Crystal	Case	Method	Average Bader charge of Mg [e]	Average Bader charge of Hf [e]	Average Bader charge of O [e]
centrosymmetric orthorhombic Pbcn HfO2 with Mg on 3.12% of the cation sites, O vacancies compensating the dopants on 1.56% of the O sites and uncompensated O vacancies on 1.56% of the O sites	fully relaxed Hf31MgO62 supercell, one special quasi-random structure	r2SCAN+rVV10	1.76	2.69	-1.38